crystal & space group & method & result \\
\hline
La2Co2GaC & Immm & r2SCAN & elastic modulus c44 9.5 GPa; elastic modulus c55 23.1 GPa; elastic modulus c66 41.6 GPa \\
LaIn3Se6 & P2_1/m & r2SCAN+rVV10 & elastic modulus c11 91.1 GPa; elastic modulus c12 52.4 GPa; elastic modulus c13 48.9 GPa; elastic modulus c22 109 GPa; elastic modulus c23 33.0 GPa; elastic modulus c33 78.1 GPa \\
BiFe2ScO6 & R3 & r2SCAN+U & elastic modulus c11 293 GPa; elastic modulus c12 148 GPa; elastic modulus c13 97.6 GPa; elastic modulus c33 208 GPa; elastic modulus c44 67.2 GPa; elastic modulus c14 8.0 GPa \\
SbAsP2 & Cm & r2SCAN+rVV10 & elastic modulus c11 47.6 GPa; elastic modulus c12 15.8 GPa; elastic modulus c13 8.0 GPa; elastic modulus c22 132 GPa; elastic modulus c23 37.3 GPa; elastic modulus c33 34.5 GPa \\
Ni2PtAl & P4/mmm & r2SCAN & elastic modulus c11 302 GPa; elastic modulus c12 184 GPa; elastic modulus c13 162 GPa; elastic modulus c33 311 GPa; elastic modulus c44 144 GPa; elastic modulus c66 137 GPa \\
Ba2ZrO3 & Immm & r2SCAN & elastic modulus c11 89.5 GPa; elastic modulus c12 48.9 GPa; elastic modulus c13 49.9 GPa; elastic modulus c22 224 GPa; elastic modulus c23 64.0 GPa; elastic modulus c33 175 GPa \\
MoRu3 & P63/mmc & r2SCAN & elastic modulus c11 535 GPa; elastic modulus c12 216 GPa; elastic modulus c13 193 GPa; elastic modulus c33 615 GPa; elastic modulus c44 173 GPa \\
La3Cu2Ge4 & C2/m & r2SCAN & elastic modulus c44 60.7 GPa; elastic modulus c55 51.9 GPa; elastic modulus c66 58.8 GPa; elastic modulus c15 -11.5 GPa; elastic modulus c25 1.0 GPa; elastic modulus c35 -13.3 GPa \\
IrPSe & Pca2_1 & r2SCAN & elastic modulus c44 98.9 GPa; elastic modulus c55 103 GPa; elastic modulus c66 101 GPa \\
La3ScSn2 & Immm & r2SCAN & elastic modulus c11 69.4 GPa; elastic modulus c12 36.9 GPa; elastic modulus c13 25.3 GPa; elastic modulus c22 91.2 GPa; elastic modulus c23 38.6 GPa; elastic modulus c33 104 GPa \\
Sc6Ru5Cu & Immm & r2SCAN & elastic modulus c44 48.5 GPa; elastic modulus c55 79.2 GPa; elastic modulus c66 48.4 GPa \\
Tl2CS3 & C2/c & r2SCAN+rVV10 & elastic modulus c44 6.8 GPa; elastic modulus c55 9.0 GPa; elastic modulus c66 14.7 GPa; elastic modulus c15 -2.1 GPa; elastic modulus c25 2.8 GPa; elastic modulus c35 2.6 GPa \\